Calculated properties

Q: What does GAM give for orthorhombic Al1 Ga2 N2 P1 (No. 44) (remark: doubtful)?
A: The ⟨ε∞⟩ is 7.094 and the directionally averaged long-wavelength refractive index is 2.663.